| formula | symmetry | method | average volume per atom [Å^3/atom] |
|---|---|---|---|
| KLaFe4Co2 | Amm2 | r2SCAN | 19 |